Calculated properties

At the r²SCAN+rVV10 level, Tl3Pb2Br8 in C2/m shows a density of states at the Fermi level with spin-orbit coupling of 0.56 per eV per atom.
At the r²SCAN level, trigonal Ca2 Sn1 Zn6 in P3̄m1 shows a density of states at the Fermi level with spin-orbit coupling of 0.32 per eV per atom.
At the r²SCAN level, tetragonal Au8 Sr1 Zn4 in I4/mmm shows a density of states at the Fermi level with spin-orbit coupling of 0.31 per eV per atom.
At the r²SCAN+rVV10 level, orthorhombic Ba3 O1 Sn1 in Imma shows a density of states at the Fermi level with spin-orbit coupling of 0.005 per eV per atom.
At the r²SCAN level, Zr4Nb2C3Sb3 in C2/c shows a density of states at the Fermi level with spin-orbit coupling of 0.48 per eV per atom.
According to r²SCAN, tetragonal Bi1 Pd6 Sc1 in P4/mmm has a density of states at the Fermi level with spin-orbit coupling of 0.24 per eV per atom.
According to r²SCAN, tetragonal Ba1 Ir1 Mn1 P2 in I4̄m2 has a density of states at the Fermi level with spin-orbit coupling of 0.29 per eV per atom.
At the r²SCAN level, orthorhombic Cu3 Pt3 Rh2 in Immm shows a density of states at the Fermi level with spin-orbit coupling of 0.71 per eV per atom and a cohesive energy Ec including the spin-orbit interaction of 4.77 eV atom⁻¹.